Mo1 O24 Pb8 Zr7 [Pm-3m]
functional: r2SCANh
remark: with spin-orbit coupling
ΔE vs. competing phases: 135 meV atom⁻¹